First-principles data

| Formula | Symmetry | System | Functional | Remark | Result |
|---|---|---|---|---|---|
| amorphous In-Ga-Zn oxide (In:Ga:Zn = 2:1:3) | - | Zn atom (bonded to 4 O; 3.87 Å from the defect) at interstitial H (charge -1; as H on metal; nearest metals Ga at 1.7 Å, Zn at 2.0 Å, Zn at 2.4 Å, Zn at 2.8 Å and Zn at 3.2 Å) | LAK on r²SCAN geometries | such values missed their lab check; a learned potential made the glass; usually not the lowest form at this charge | ⁶⁷Zn C_Q -15.9 MHz |
| CoSi$_{2}$ | - | B step edge (close-packed, triangular microfacet) on the (111) face, fluorite structure, unreconstructed, terrace ending in a whole Si-Co-Si layer, one layer high, from the vicinal (110) surface with terraces 4.3 Å wide, lowest-energy edge termination in PBEsol at midway chemical potentials, whose least coordinated atom is Co with 6 neighbours, stoichiometric | GGA-PBEsol | such dipoles came out smaller than the few measured ones | step-induced dipole moment μ per edge repeat (μ > 0 lowers the work function) 0.085 D |
| gaseous Os(OH)4 | - | name: tetrahydroxoosmium | binary-encounter-Bethe (BEB) theory on Hartree-Fock orbitals with an ωB97M-V threshold | not checked against measurements; its ionization threshold is unsure; Hartree-Fock's electronic state may differ from DFT's; a ground state's spin is unsure | electron-impact TICS at 70 eV 11.0 Å²; electron-impact TICS at 100 eV 11.4 Å²; electron-impact TICS at 200 eV 9.82 Å²; electron-impact TICS at 500 eV 6.18 Å²; electron-impact TICS at 1000 eV 3.85 Å² |
| gas-phase dissociative attachment (e + HfF$_{2}$(OH) → OH + HfF$_{2}$⁻) | - | - | r²SCAN-D4//ωB97X-D3(BJ) | not checked against measurements | 0 K thermochemical limit for the reaction 4.85 eV |
| sinoite (Si$_{2}$N$_{2}$O) | - | H-N pair (H$_{\mathrm{i}}$–N$_{\mathrm{O}}$), charge 0, Cs symmetry | PBEsol at r²SCAN's lattice | - | N–H bond length at the defect 1.025 angstrom |
| Mo | Im$\bar{3}$m | N–vacancy complex, N next to 5 Mo | r²SCAN | rough, from a coarse k-mesh | relaxation volume -3.4 Å3 |
| N on O's site in amorphous In-Ga-Zn oxide (In:Ga:Zn = 3:2:1) | - | at an O site originally bonded to Ga at 1.86 Å, Ga at 1.95 Å, In at 2.15 Å | r²SCAN | a learned potential made the glass; not checked against measurements, and a related check on crystals missed; one site in one model | ΔE$_{rxn}$ of O vacancy filling (½N$_{2}$ reference, charge 0 → -1, E$_{F}$ = E$_{C}$, negative when favored) -0.21 eV; ΔE$_{rxn}$ of O vacancy filling (½N$_{2}$ reference, charge +2 → -1, E$_{F}$ = E$_{C}$, negative when favored) 0.67 eV |
| bixbyite In2O3 | Ia-3 | Al on In's site next to N on O's site, in its lowest form at each charge | HSE | its two charges lie on unlike sites or axes; not checked against measurements | charge-state transition level (+/0) referenced to the VBM 1.98 eV; dε(+1/0)/dP, referenced to the VBM -4 meV/GPa; pressure coefficient of the depth of the (+1/0) charge transition level below the conduction band edge 42 meV/GPa |
| InGaZnO$_{4}$ in a low-density amorphous state at 5.53 g/cm³ | - | Zn atom (bonded to 4 O; 3.67 Å from the defect) at an O vacancy (charge +2; the missing O was bonded to 3 In; nearest metals In at 2.3 Å, In at 2.4 Å, In at 3.0 Å, Ga at 3.5 Å and In at 3.6 Å) | r²SCAN | not checked against measurements; a learned potential made the glass; includes a lasting rearrangement of the glass; without the cell's charged background, about 0.2 eV higher per unit of positive charge; with the core hole its sign may differ | initial-state Zn 1s binding energy relative to the average for zinc in the defect-free film 0.06 eV; initial-state contribution to the Zn 1s binding energy shift, referenced to the same atom with no defect present -0.18 eV |
| *Mo(NH$_{2}$)Br$_{4}$ → *Mo(HBr)(NH)Br$_{3}$ on β-Mo$_{2}$N(001) (Mo/N termination) | - | - | RPBE//rev-vdW-DF2 | - | E$_{a}$ from the adsorbed reactant 1.73 eV |
| Ta-doped Rh Σ5 (210)[001] symmetric tilt grain boundary (fcc) | - | one solute atom per 0.81 nm² | r²SCAN | only its sign was checked against measurements; the host has moments that may be an artifact | Rice-Wang strengthening energy per solute atom (positive = strengthening, negative = embrittling), solute in its most stable site on either fracture surface -0.21 eV; change in work of separation per unit area (solute at its most stable site on either fracture surface) -0.04 J m-2 |
| gas-phase ion-pair formation e⁻ + GeMe3(SiH3) → GeMe2(SiH3)⁺ + CH3⁻ + e⁻ | - | - | ωB97M-V//ωB97X-D3(BJ) | not checked against measurements | 0 K thermochemical limit for the reaction 9.68 eV |
| Y-doped wurtzite AlN with Y on 41.7% of cation sites | - | stress-free, one quasi-random Al28Y20N48 cell | r²SCAN+rVV10 | - | c-axis longitudinal acoustic velocity with piezoelectric stiffening 7.49 km s⁻¹ |
| F⁻ formation from gaseous AlF$_{3}$(CO) by electron-induced ion-pair dissociation, leaving AlF$_{2}$(CO)⁺ | - | - | PBE0-D3(BJ)//ωB97X-D3(BJ) | not checked against measurements | 0 K thermochemical limit for the reaction 10.88 eV |
| non-crystalline Si$_{3}$N$_{4}$ with 4.3 surface NH$_{2}$ and 4.3 surface NH per square nanometer | - | reaction [C2H3O2]* + MoO2Cl2 → Cl* + [C2H3O2]MoO2Cl at a full inhibitor layer of acetic acid (bound by AcOH + NH2* → C2H3O2* + NH3; 4.3 per nm²), less one molecule per cell,, 1.16 nm² cell | HSE06-D3(BJ)//r²SCAN+rVV10 | not checked against measurements; its edge-sharing tetrahedra may be unusually reactive; one patch of a glass that a learned potential made; the slab has a lower form | reaction energy to the adsorbed products, relative to the separated reactants -0.15 eV; overall reaction energy, separated reactants to separated products 0.23 eV |
| aqueous H⁺ dissociation ([MoO$_{2}$Cl(OH)(H$_{2}$O)$_{2}$] = [MoO$_{3}$Cl]⁻ + 2 H$_{2}$O + H⁺) | - | - | LC-ωPBE-D3(BJ)/SMD//B3LYP-D4 with no outer waters and a literature proton hydration energy | the same calculation in ωB97M-V/SMD missed its lab check; the method's mean absolute error on like measurements is 4.1 log units | acid ionization constant (pK_a) at 25 °C -2.6 |
| amorphous oxide of In and Ga in the atomic ratio 3:1 | - | Ga atom (bonded to 4 O; 3.69 Å from the defect) at interstitial H (charge -1; as a hydroxyl; nearest metals Ga at 2.4 Å, Ga at 2.5 Å, In at 2.7 Å, Ga at 2.8 Å and In at 3.0 Å) | LAK on r²SCAN geometries | such values missed their lab check; a learned potential made the glass; it may ionize in a larger cell; metals trap two of the electrons, and in HSE06 such forms are almost never as stable as charge +1; includes a lasting rearrangement of the glass; the sign means little, as η is near 1 | C_Q(⁷¹Ga) -18.8 MHz |
| MgO (bulk) | Fm-3m | etch reaction MgO(s) + 2 Hhfac(g) → Mg(hfac)2(g) + H2O(g) | HSE06-D3(BJ)//r²SCAN+rVV10 | only r2SCAN+rVV10 has a lab check's verdict | overall reaction energy per atom removed 0.26 eV |
| Σ7 (41-50)[0001] symmetric tilt grain boundary in hcp Hf | - | - | r²SCAN | not checked against measurements; a lower structure may exist; the work of separation may be too high; may not be converged; may depend on the cell's size; the boundary is a wide layer | interfacial work of separation 3.44 J m-2 |
| amorphous oxide of In and Zn in the atomic ratio 2:1 | - | O atom (bonded to 3 In and 1 Zn at 1.90 to 2.28 Å), defect-free, quenched sample 2 | r²SCAN | such values missed their lab check; a learned potential made the glass | nuclear quadrupole coupling constant C_Q of ¹⁷O -0.90 MHz; EFG asymmetry parameter η 0.29 |
| reaction between adsorbed Al(N(CH$_{3}$)$_{2}$)2 and adsorbed Ta(CH$_{3}$)$_{3}$Cl$_{2}$ yielding Al(N(CH$_{3}$)$_{2}$)2Cl and Ta(CH$_{3}$)$_{3}$Cl adsorbates on aluminum-terminated Al$_{3}$Ta(110) | - | - | optB88-vdW//rev-vdW-DF2 | this method puts whole depositions too far uphill; an adsorbed state has a lower form, perhaps behind a barrier | reaction energy E$_{rxn}$, non-interacting separate adsorbates -2.33 eV |
| gas-phase dissociation Ir(Me-amd)(C2H4)2⁺ → Ir(Me-amd)(C2H4) + C2H4⁺ | - | Me-amd: N,N'-dimethylacetamidinato | ωB97M-V//ωB97X-D3(BJ) | not checked against measurements | dissociation energy at 0 K 5.72 eV |
| amorphous In-Ga-Zn-O (In:Ga:Zn = 10:1:1) | - | In atom (bonded to 5 O at 2.07 to 2.29 Å), defect-free, quenched sample 4 | r²SCAN | such values missed their lab check, which had only other elements; a learned potential made the glass | ¹¹⁵In NMR quadrupolar coupling parameter C_Q -273 MHz; EFG asymmetry parameter η 0.36 |
| Ir | Fm$\bar{3}$m | in compression along [110], other stresses relaxed | r²SCAN | past the first instability in r2SCAN | change in volume when compressed to 19% strain -0.5 %; change in volume when compressed to 20% strain 0.2 %; change in volume when compressed to 22% strain 1.3 % |